| formula | symmetry | system | method | remark | result |
|---|---|---|---|---|---|
| a single Rh adatom on Rh(111) with Pd in a quarter of its top layer | - | - | r2SCAN+rVV10 | not checked against measurements; functionals disagree on its spin; the slab's magnetism may be an artefact; the added element's arrangement is assumed | hopping diffusion barrier in the easiest direction 0.510 eV |
| low-density a-InGaZnO4 model with ρ = 5.24 g·cm⁻³ | - | O atom (bonded to 1 In, 1 Ga and 2 Zn; to 1 In, 1 Ga and 1 Zn without the defect; 2.00 Å from the defect) at an O vacancy (charge +2; the missing O was bonded to 1 In, 1 Ga and 1 Zn; nearest metals In at 1.8 Å, Zn at 2.1 Å, Ga at 2.5 Å, Zn at 2.8 Å and Zn at 3.1 Å) | LAK on r2SCAN geometries | such values missed their lab check; a learned potential made the glass; includes a lasting rearrangement of the glass; the sign means little, as η is near 1 | quadrupole coupling C_Q of ¹⁷O -3.30 MHz |
| polar orthorhombic (Pca21) HfO2 with Ca on 3.12% of the cation sites and compensating vacancies on 1.56% of the O sites | - | (111) film with εxx = εyy = +3% in the film plane, one quasirandom Hf31CaO63 supercell, monodomain, index 1 for the long axis, index 3 for the polarization direction relative to fluorite | r2SCAN | not checked against measurements; functionals disagree widely | piezoelectric constant e33 -2.13 C/m² |
| beta-silicon nitride | P63/m | Ge substituting for Si next to a vacancy on the Si sublattice, most stable geometry for each charge state | HSE06 | not checked against measurements | lowest principal value of the elastic dipole (positive if it expands the crystal) (charge -2, Fermi level at the valence band top) -5.5 eV; middle principal value of the elastic dipole (positive if it expands the crystal) (charge -2, Fermi level at the valence band top) 6.9 eV; highest principal value of the elastic dipole (positive if it expands the crystal) (charge -2, Fermi level at the valence band top) 11.0 eV |
| NH3 adsorbed on Ru(0001), with a full layer of H in fcc hollows | - | coverage 0.99 per nm², intact | r2SCAN+rVV10 | - | shortest bond from adsorbate N to surface Ru 2.35 Å; largest change in N-H bond length on adsorption 0.002 Å |
| In-Ga-Zn oxide (amorphous, 1:3:2 metal atomic ratio) | - | O atom (bonded to 1 In and 2 Ga at 1.84 to 2.11 Å), sample 5, generated by quenching, no defect introduced | LAK on r2SCAN geometries | such values missed their lab check; a learned potential made the glass | quadrupole coupling C_Q of ¹⁷O 5.12 MHz |
| ScAl7N8 | Cm | C substituting for Al, chemically ordered alloy, 2a site, 4 N neighbors, mean bond length 1.91 Å | r2SCAN with HSE06 band edges | this method missed its lab check | highest stable charge 1 e |
| Be + B system (two neutral atoms in free space) | - | ΔE = E_pair − ΣE_atom, lowest electronic state identified | scalar-relativistic LDA | not checked against measurements | interaction energy (1.2 Å apart) 2.811 eV; interaction energy (1.3 Å apart) 0.788 eV; interaction energy (1.4 Å apart) -0.471 eV; interaction energy (1.5 Å apart) -1.191 eV |
| an adlayer of NO on Al-terminated Al3Ta(110) | - | 1.4 nm² cell | rev-vdW-DF2 | not checked against measurements | mean adsorption energy per adsorbate (negative if bound) (0.7 per nm²) -2.57 eV |
| bare NiSi(010), in the setting Pnma, whose b is the shortest axis | - | etch step CF4(g) → CF3 (on 1 Ni) + F (on 1 Si) (CF4 breaking its C-F bond), 1.13 nm² cell | transition-state theory on r2SCAN+rVV10 | not checked against measurements; the surface is metastable, as it has a lower form | log10 of the rate of crossing the barrier in s⁻¹ (from the gas at 1 Torr, per free site, 25 °C) -13.9; log10 of the rate of crossing the barrier in s⁻¹ (from the gas at 1 Torr, per free site, 250 °C) -6.6; log10 of the rate of crossing the barrier in s⁻¹ (from the gas at 1 Torr, per free site, 600 °C) -2.5; log10 of the rate constant of crossing the barrier in s⁻¹ (from the adsorbed state, 25 °C) -6.7; log10 of the rate constant of crossing the barrier in s⁻¹ (from the adsorbed state, 250 °C) 1.5 |
| In-Ga-Zn oxide (amorphous, 1:3:6 metal atomic ratio) | - | O atom (bonded to 2 Ga and 2 Zn; 2.53 Å from the defect) at interstitial H (charge +1; as a hydroxyl; nearest metals Zn at 2.4 Å, Ga at 2.4 Å, Ga at 2.5 Å, Ga at 2.5 Å and Zn at 2.6 Å) | LAK on r2SCAN geometries | such values missed their lab check; a learned potential made the glass; includes a lasting rearrangement of the glass | quadrupole coupling C_Q of ¹⁷O 2.67 MHz |
| amorphous TiO2 with 4.1 OH/nm² | - | reaction O-H* + Ru(tmm)(CO)3 → O-Ru(CO)3(tmm·H)* (Ru(tmm)(CO)3 = tricarbonyl(trimethylenemethane)ruthenium) at a full inhibitor layer of pyridine (bound by pyridine + H* → C5H6N*; 1.4 per nm²), 1.46 nm² slab cell, gas phase at 10 Pa | transition-state theory on r2SCAN+rVV10 | not checked against measurements; a higher saddle may lie on the way; an unconfirmed saddle; one patch of a glass that a learned potential made; the reference layer relaxed to a lower form; with estimated vibrations | Arrhenius activation energy of the reaction from the adsorbed state (250 °C) 0.99 eV; log10 of the prefactor of the reaction from the adsorbed state in s⁻¹ (250 °C) 13.4; log10 of the rate constant of the reaction from the adsorbed state in s⁻¹ (250 °C) 3.9; log10 of the reverse rate constant in s⁻¹ (250 °C) 6.8; log10 of the forward rate per site in s⁻¹, ignoring the reverse reaction (250 °C) -3.4 |
| Ti2InC | P63/mmc | (0001) top surface, current in that plane and perpendicular to [11-20], single crystal with fully diffuse surfaces | r2SCAN + a Boltzmann size-effect model | not checked against measurements; its bulk resistivity comes from a calculation that missed its lab check | thin-film resistivity at 295 K (5 nm thick) 13.5 μΩ cm; thin-film resistivity at 295 K (10 nm thick) 11.2 μΩ cm; thin-film resistivity at 295 K (20 nm thick) 9.81 μΩ cm |
| gas-phase reaction NbI4 → NbI3 + I | - | - | ωB97M-V//PBE0-D3(BJ) | not checked against measurements; unsure, as CCSD(T) disagrees | bond dissociation enthalpy at 298 K 246.5 kJ/mol; Gibbs energy of reaction at 298 K and 1 bar 202 kJ/mol; Gibbs energy of reaction at 500 K and 1 bar 170 kJ/mol; Gibbs energy of reaction at 700 K and 1 bar 138 kJ/mol |
| a-InZnO (In:Zn = 1:2) | - | O vacancy holding two H (charge +1; as two H on metals; the missing O was bonded to 2 In and 2 Zn; nearest metals Zn at 1.9 Å, In at 2.1 Å, In at 2.3 Å, Zn at 3.0 Å and Zn at 3.4 Å) | r2SCAN | not checked against measurements; a learned potential made the glass; this form is never the stable one in HSE06 | standard deviation of the whole ESR pattern from In, Ga and H hyperfine splittings 15.4 mT; standard deviation of the whole ESR pattern from In, Ga and H hyperfine splittings (without the nucleus that adds most) 7.0 mT; participation ratio of the spin (as a share of a cell of about 160 atoms) 0.054 |
| silicon (Si) | - | Ir interstitial defect, charge 0, spin 1/2, about Cs symmetry, nucleus: Si with 4 Si at 2.35 to 2.36 Å, 8.12 Å from the atom with the most spin, mean of 2 alike | PBEsol on HSE06 geometries | - | net spin on the atom (in its Voronoi cell) 0.011 electrons |